Calculated properties

According to DFT-r2SCAN, Ta2Nb5Co6 [R-3m] has a resistivity times mean free path along worst axis of 23.4 ×10⁻¹⁶ Ω m². At the DFT-r2SCAN level, CaMg2Pd3 [P4/mmm] shows a resistivity times mean free path along worst axis of 13.3 ×10⁻¹⁶ Ω m². According to DFT-r2SCAN, VNi14Ga [P4/mmm] has a resistivity times mean free path along worst axis of 16.3 ×10⁻¹⁶ Ω m² and a spin polarisation of current of 45 %. According to DFT-r2SCAN, Mg2Pt3Ga [R-3m] has a resistivity times mean free path along worst axis of 28.3 ×10⁻¹⁶ Ω m².